Computed values

formula & symmetry & method & enthalpy of formation [eV per atom] \\
\hline
rhombohedral Hf2Zr7N10 & R-3m & DFT-r2SCAN & -1.8 \\
TiNbC2 & I41/amd & DFT-r2SCAN & -0.8 \\
triclinic La3GdW6O23S & P1 & DFT-r2SCAN & -2.8 \\
tetragonal ScTiAsP & P4/nmm & r2SCAN+rVV10 & -1.4 \\
rhombohedral Lu3O3(OH)Se & R-3m & optB86b-vdW & -3.0 \\
rhombohedral HgSn9Se18 & R3m & r2SCAN+rVV10 & -0.4 \\
tetragonal Ca3Ni2Ge2Se3 & I4/mmm & r2SCAN+rVV10 & -1.2 \\
trigonal tungsten sulfide selenide (WSeS) & P321 & optB86b-vdW & -0.7 \\
monoclinic Rb4NaVWO4F8 & P2_1/m & r2SCAN+rVV10 & -3.0 \\
rhombohedral Pb14GdAgS16 & R-3m & r2SCAN+rVV10 & -0.8 \\
orthorhombic VP2O7 & I2_12_12_1 & r2SCAN+U & -2.4 \\
monoclinic Bi5Ru2O12 & C2/m & DFT-r2SCAN & -1.2 \\
rhombohedral Ge17Se2 & R-3m & DFT-PBEsol & 0.0 \\
La2NiO4 & Cmce & r2SCAN+U+rVV10 & -3.0 \\
trigonal HfTa2Co2CuInSn2 & P3m1 & DFT-r2SCAN & -0.2 \\
orthorhombic ZnH4As2O8 & Fdd2 & DFT-r2SCAN & -1.2 \\
BeIr2O4 & Pnma & DFT-HSE06 & -1.2 \\
BaRuO3 & P321 & DFT-r2SCAN & -2.0 \\
monoclinic SrSiN2 & P2_1/c & r2SCAN+rVV10 & -1.5 \\
rhombohedral Li3Rh3Pd2In2 & R-3m & DFT-r2SCAN & -0.4 \\
orthorhombic LaCo4Ga & Cmmm & DFT-r2SCAN & -0.1 \\
orthorhombic LiMg2Hf2TaN6 & Fddd & DFT-PBEsol & -1.4 \\
trigonal Ti4Nb2SnB10S2 & P-3m1 & DFT-r2SCAN & -1.0 \\
monoclinic C2SF6 & P2_1/m & r2SCAN+rVV10 & -1.1 \\
hexagonal ZnMoN2 & P6_3mc & r2SCANh & -0.4 \\
rock-salt zirconium monoarsenide & - & DFT-r2SCAN & -1.3 \\
hexagonal BaPbSi3O9 & P-6c2 & DFT-r2SCAN & -2.7 \\
rhombohedral K2La2Se3 & R-3m & r2SCAN+rVV10 & -1.8 \\
K3LaIr6O19 & R3 & DFT-r2SCAN & -1.3 \\
PbZrO4 & I41/a & DFT-r2SCAN & -2.3 \\
monoclinic Pr3AsO6 & Cc & DFT-r2SCAN & -3.0 \\
trigonal Co7Ge2 & P-3m1 & DFT-r2SCAN & 0.0 \\